| compound | symmetry | method | bulk modulus [GPa] |
|---|---|---|---|
| In3Ga2AsSb4 | Imm2 | GGA-PBEsol | 48 |